Calculated properties

compound; system; functional; remark; bond dissociation energy at 0 K [eV]
gas-phase dissociation (SiH2O)3 → H5O3Si3 (SMILES O1[SiH]O[SiH2]O[SiH2]1) + H; parent molecule: cyclotrisiloxane; CCSD(T)//ωB97X-D3(BJ); not checked against measurements; 4.05
the gas-phase dissociation NbO → Nb + O; -; r2SCAN-D4//ωB97X-D3(BJ); not checked against measurements; 7.53
gas-phase dissociation InCl2(OSiMe3) → InCl(OSiMe3) + Cl; -; ωB97M-V//ωB97X-D3(BJ); not checked against measurements; 3.78
the gas-phase dissociation HfFCl → HfF + Cl; -; PBE0-D3(BJ)//ωB97X-D3(BJ); not checked against measurements; 5.04